Within r2SCAN, Zn_Si point defect close to the interface of amorphous SiO2 on amorphous InGaZnO4 (z = 2.1 Å into a-SiO2 (z = 0 at interface 2), bonding neighbors: 4 O) (remark: one site in one model; shallow levels aren't counted; includes a wider rearrangement of the stack) is found to have a stable charge with the Fermi level at the VBM of amorphous InGaZnO4 of 0.00 e and a stable charge with the Fermi level at the CBM of amorphous InGaZnO4 of -2 e. Within HISS, C_O with added F near the a-Al2O3/a-InGaZnO4 interface (in the amorphous InGaZnO4, 6.3 Å away from interface 2) (remark: one site in one model; shallow levels aren't counted; includes a wider rearrangement of the stack; its depth differs with its charge) is found to have a stable charge with the Fermi level at the VBM of amorphous InGaZnO4 of 5 e.